Simulation summary

Formula; Symmetry; Functional; Remark; Result
CoFeNb₂; P4/nmm, tetragonal; DFT-r2SCAN; the magnetic order is undecided; net magnetic moment 0.63 μB per atom
WAlLa₂N₅; P1, triclinic; DFT-r2SCAN; -; theoretical band gap 1.93 eV
CrVGe₂; P4mm, tetragonal; DFT-r2SCAN; -; "largest atomic moment 2.72 μB; magnetisation 0.25 T; size of the spin polarisation at Fermi level 29 %"
Ni₃MoTi₄; P4/mmm, tetragonal; DFT-r2SCAN; -; net magnetic moment 0.00 μB per atom
MoIn₃O₆; Ibca, orthorhombic; r²SCAN+U; -; "shear modulus 66 GPa; Young's modulus 175 GPa"
FeMn₂F₆; P4₂/mnm, tetragonal; DFT-r2SCAN; -; formation energy -2.72 eV per atom
W₄B; Pmmn, orthorhombic; DFT-r2SCAN; -; "density 18.11 g/cm³; energy above competing phases 13 meV/atom; cohesive energy 7.76 eV/atom; states at Fermi level 0.35 per eV per atom"
Bi₂InCdBa; R3̄m, rhombohedral; r²SCAN+rVV10; -; net magnetic moment 0.00 μB per atom